Calculations on Na2AgScI6 (space group R3) with r2SCAN+rVV10 yield a V/N of 36.0 Å3/atom.
With r²SCAN, we obtain for Ni15PtGe4 (space group P4/mmm) a V/N of 11.2 Å3/atom.
Calculations on cubic Fr<sub>2</sub>TlCeF<sub>6</sub> (space group #225) with r2SCAN+U yield a V/N of 24.4 Å3/atom.
Calculations on monoclinic KAu<sub>2</sub>F<sub>7</sub> (space group #15) with r²SCAN yield a V/N of 16.9 Å3/atom.
Calculations on tetragonal CrPd<sub>6</sub>Ag (space group #123) with r²SCAN yield a V/N of 15.1 Å3/atom.
With r²SCAN, we obtain for Sc2AuSn (space group P21/m) a V/N of 22.1 Å3/atom.
Calculations on monoclinic Na<sub>3</sub>Sm<sub>2</sub>BiS<sub>6</sub> (space group #12) with r²SCAN yield a V/N of 23.8 Å3/atom.
With r²SCAN, we obtain for LaAu3Zn4 (space group P4/mmm) a V/N of 19.8 Å3/atom.